Computed values

We ran r2SCAN+rVV10 on a neutral Ge atom on Al's site in clean AlAs(110) surface (1.36 nm² cell) and found that its Bader charge of the Ge atom (in the top atomic layer) is 0.39 e, its Bader charge of the Ge atom (in the second atomic layer) is 0.51 e, its Bader charge of the Ge atom (in the third atomic layer) is 0.52 e, its Bader charge of the Ge atom (in the fourth atomic layer) is 0.54 e and its Bader charge of the Ge atom (in the sixth atomic layer) is 0.49 e.